Simulation summary

When TaNb3N4O4 in C2 is calculated with PBE0 (remark: doubtful: it includes the strain energy of another functional's geometry), the enthalpy of mixing ΔH_mix from the I41md end members TaNO and NbNO is -0.019 meV/atom.